{"formula": "triclinic BaFe2IrO6(O2)", "sg": "P-1, #2", "case": "(001)-oriented surface, top layer half a plane of Ba, then O", "xc": "r²SCAN", "tensile surface stress τ averaged over in-plane directions [N/m]": 1.0}
{"formula": "Gd1.75Y0.25Ti2O7", "sg": "Fd-3m, #227", "case": "random solid solution", "xc": "r²SCAN", "formation enthalpy [eV atom⁻¹]": -3.60}